DFT results

Ge3Si (C2/m) / DFT-PBEsol (remark: doubtful) / electron band mass 0.17 m₀
rhombohedral Zr6GaN (R-3, rhombohedral), using the Ti6GaN cell parameters / DFT (r2SCAN) / mean nearest-neighbour (NN) spacing 2.215 Å / average distance from the Zr site to its first coordination shell 2.124 Å